1. CaMg3La2Ir4 (C222, orthorhombic): HSE (remark: doubtful: it includes the strain energy of another functional's geometry) ΔH_f -0.44 eV/atom
2. Cd3Zn5S4Se4 (P3m1, trigonal), under an applied pressure of 6 GPa: HSE computed minimum direct band gap 1.917 eV, hole eff. mass (directional harmonic avg.) 0.443 mₑ
3. TiCu2Al4 (R-3m, rhombohedral): MACE-MPA-0 (machine-learned potential) lowest q = 0 optical phonon frequency ν_opt (minus sign if imaginary) 109.1 cm-1
4. Ag3C (P6_322, hexagonal): GGA-PBEsol lowest q = 0 optical phonon frequency ν_opt (minus sign if imaginary) 53.23 cm-1, power reflection coefficient at 589 nm 49.93 %, refractive index at a wavelength of 589 nm 2.702, Im(ñ) at 589 nm 2.807, refractive index at a wavelength of 193 nm 1.426, Im(ñ) at 193 nm 1.466
5. CuCPS (R3m, rhombohedral): mBEEF effective mass of electrons 0.84 mₑ
6. SiH3Cl (Cmc21): DFT-LDA computed minimum direct band gap 5.149 eV
7. Sc3RuGa2Zn3 (P-62m, hexagonal): SOGGA density of states within about 0.2 eV of the Fermi energy 0.880 states/eV per atom
8. VPt2S6 (P-3m1, trigonal): HSEsol net magnetization 0.12 Bohr magnetons per atom
9. RuB (P-6m2), +1.6% uniaxial strain along [11-20], other dimensions held: GGA-PBEsol density of states within about 0.2 eV of the Fermi energy 0.287 states/eV per atom, mean Fermi velocity ⟨v_F⟩ 6.434 10⁵ m/s, strain energy 4.254 meV per atom, uniaxial normal stress (compression negative) 8.520 GPa
10. Co2PtAl3 (P4/mmm, tetragonal): SevenNet-l3i5 (machine-learned potential) compression modulus 187 GPa
11. La3Rh2CdGa2 (Amm2): GGA-PBEsol density of states within about 0.2 eV of the Fermi energy 0.795 states/eV per atom, shear modulus (VRH average) 20.17 GPa, VRH Young's modulus 55.34 GPa, ν_VRH 0.372, longitudinal sound velocity v_l (polycrystalline) 3.543 km s⁻¹, S-wave velocity of the polycrystalline material 1.601 km s⁻¹
12. KNiO6I (P312, trigonal): HSE V/N 14.3 Å³/atom
13. LiAgSn2Te2F2 (P-4m2, tetragonal): GGA-PBEsol hole eff. mass (directional harmonic avg.) 0.576 mₑ
14. Pb3SnHg2Te6 (P3m1): AM05 computed bandgap 0.00 eV
15. Na2Ni5Ge4O14 (P-1, triclinic): PBE+U unit-cell edge length a 5.705 Å, cell length b 7.681 Å, unit cell dimension c 8.311 Å
16. Ru3Ni (Pmm2, orthorhombic): MACE-MPA-0 (machine-learned potential) compression modulus 297 GPa